According to r2SCAN meta-GGA, barium nickel germanide (BaNi₅Ge₂) [Immm] has a states at the Fermi level of 0.63 per eV per atom.
According to r2SCAN meta-GGA, sodium calcium vanadium oxide (NaCaVO₄) [Cmcm] has a bulk modulus of 80 GPa.
According to r2SCAN meta-GGA, rubidium thallium gallium fluoride (Rb₂TlGa₃F₁₂) [R-3m] has a nearest neighbours (Ga–F) of 1.82 Å, a nearest neighbours (Tl–F) of 2.75 Å and a nearest neighbours (Rb–F) of 2.78 Å.
At the r2SCAN meta-GGA level, zirconium selenide (Zr₃Se) [P4₂/n] shows a field gradient Vzz (Se) of -1.95 ×10²¹ V/m² and a field gradient's asymmetry (Se) of 0.63.
According to r2SCAN meta-GGA, B4C [Cm] has a distance to the next valence band of 1.15 eV.
At the r2SCAN+U level, Ag₂VO₈P₂ [P2₁/c] shows a computed band gap of 1.99 eV.
At the HSE06 hybrid DFT level, InI₂Br [P-1] shows a computed band gap of 2.69 eV.
At the r2SCAN+rVV10 shifted to the HSE06 gap level, CsPbI2Br [I4/mcm] shows a refractive index at 589 nm (across c) of 2.58 and a refractive index at 589 nm (along c) of 2.35.